Simulation summary

Task: estimate the r2SCAN+rVV10 result for initially bare Cu(111), after adsorbing 27.3 O per nm² (0.66 nm² cell) (remark: a rebuilt layer, which a real surface needn't reach; from a provisional projection).
Answer: ICOHP_avg before modification (unbroken backbonds to Cu neighbors, lifted surface Cu coordinated to 2 added O) -0.86 eV and ICOHP_avg of the unbroken back bonds to Cu following modification (raised surface Cu bearing 2 added O) -0.38 eV